DFT results

Compound; Symmetry; Case; Method; Remark; Result
2H-CuInO2; P63/mmc; -; DFT-PBE; -; calculated bandgap energy 0.2 eV
Ge3Si; R3m; +2.4% biaxial strain in the (11-20) plane; HSEsol; doubtful: the step to a band edge, which was taken from another method's bands, may not hold here; calculated bandgap energy 0.5 eV
RuAg2; Fm-3m; on the lattice of RuCu2; DFT-PBE; doubtful; mean carrier speed at the Fermi energy 3.506 10⁵ m/s
SnPt2Se6; -; free-standing 2D crystal; DFT-PBE; -; electron affinity 4.4 eV
Mg3Zn5S4Se4; Pm; -0.75% uniaxial strain along [010]; DFT-PBEsol; -; CBM effective mass 0.16 m0
rhombohedral Zn2ScAl3O8; R-3m; +0.8% biaxial strain in the (0001) plane; DFT-PBEsol; -; calculated bandgap energy 3.5 eV
Pb2SnTiO6; P4mm; -; DFT-PBE; -; B_0 85 GPa
GeSb2Se2Te2; -; free-standing 2D crystal, +1.2% biaxial strain in its plane; HSEsol; doubtful; ionization energy 4.7 eV